Computed values

According to HSE06 hybrid DFT, HfIrSb (P4/nmm) has a theoretical band gap of 0.00 eV.
At the HSE06 hybrid DFT level, Cs2CeI6 (P-3m1) shows a theoretical band gap of 1.77 eV.
According to PBEsol+DMFT, Ti4NiGaN2 (P-6m2) (uniaxial strain ε = -1.5% along [1-100]) has a largest lasting magnetic moment of any d shell in the paramagnetic regime of 0.100 μ_B, a largest instantaneous d-shell moment m_inst of 1.549 μ_B and a mass enhancement m*/m of 1.220.
According to BEEF-vdW, Eu2BiSb2 (Immm) (+1% uniaxial strain along [010]) has a near-Fermi-level density of states (DOS, window half-width ≈ 0.2 eV) of 1.268 states/eV per atom, an electron spin polarization in an energy window around EF of 72.90 % and a maximum local spin moment of 6.570 μ_B.
According to r2SCAN meta-GGA, SrGeOSe2 (P2_12_12_1) has a hole eff. mass (directional harmonic avg.) of 0.793 m_0.
At the BEEF-vdW level, LiZrCoPb (P4_2/mmc) (remark: doubtful: it includes the strain energy of another functional's geometry) shows a total energy with respect to the F-43m-ordered phase of 150.9 meV per atom.
According to HSE06 hybrid DFT, YLuFe2In4 (Amm2) has a theoretical band gap of 0.00 eV.
At the PET-OMat-S (machine-learned potential) level, TaNb3N4 (Cm) shows a volume of 10.9 A^3/atom.